formula  system  theory  remark  result
bare wurtzite ZnO(10-10)  ligand transfer O* + SOBr2 → O-SOBr* + Br*, which hands Br to a top Zn atom (originally bonded to 3 O), 1.34 nm² cell  rev-vdW-DF2//r2SCAN+rVV10  not checked against measurements; other bonds change too  reaction energy relative to the separated reactants -2.69 eV
gas-phase protolysis NbCp(CO)4 + N2H4 → Nb(NH2NH)(CO)4 + CpH  -  PBE0-D3(BJ)//ωB97X-D3(BJ)  the same calculation in ωB97M-V missed its lab check on transition metals' reaction enthalpies  enthalpy of reaction at 298 K 137.3 kJ/mol
unsupported 8-cation-layer HfO2 (201) slab cleaved from the antipolar Pbca phase  top and bottom surfaces each with 3 H2O added per 74 Å², Miller indices of the 10.0 × 5.2 × 5.0 Å cell  r2SCAN+rVV10  not checked against measurements; sensitive to the arrangement of H  CN_eff (cation layer 1 from the higher-E_vac side) 5.7; CN_eff (cation layer 2 from the higher-E_vac side) 6.8; CN_eff (cation layer 3 from the higher-E_vac side) 6.8; CN_eff (cation layer 4 from the higher-E_vac side) 6.9; CN_eff (cation layer 5 from the higher-E_vac side) 6.9; CN_eff (cation layer 6 from the higher-E_vac side) 6.8
c-indium sesquioxide  rhodium at the indium position (Rh(In)), In site with 6 O ligands, mean bond length 2.18 Å, net spin moment 2 μB when the charge is +2 and 1 μB when it is +1  HSE06  the host itself traps this carrier about as well  (1+/2+) CTL above the VBM 0.46 eV; (1+/2+) CTL below the CBM 2.14 eV